Computed values

compound & symmetry & case & method & remark & ¹³C hyperfine tensor eigenvalue with the smallest absolute value [MHz] & intermediate-magnitude principal value of the ¹³C hyperfine tensor [MHz] & largest-magnitude principal value of the ¹³C hyperfine tensor [MHz] & core polarisation term of the ¹³C isotropic HFCC [MHz] \\
\hline
C & Fd-3m & As on C's site next to a vacancy of C, charge 0, spin 1/2, about C2h symmetry, nucleus: C with 4 C at 1.54 to 1.56 Å, 1.54 Å from the atom with the most spin, mean of 4 alike & HSE06 & - & -4.62 & -6.48 & -6.90 & 0.21 \\
4H-carborundum & - & B_{Si}–O_{C}, 4H polytype, charge 0, spin 1/2, on the hexagonal site of C and the quasi-cubic site of Si, about Cs symmetry, nucleus: C with 4 Si at 1.88 to 1.92 Å, 4.41 Å from the atom with the most spin & HSE06 & - & 27.6 & 27.9 & 31.4 & -0.59 \\
sapphire (aluminium oxide) & - & C_{Al}–N_{O}, charge -1, spin 1/2, about C1 symmetry, nucleus: C with 1 N at 1.38 Å and 2 O at 1.44 Å, part of the defect and with the most spin & HSE06 & this charge is never the stable one & 225 & 226 & 453 & -84.6 \\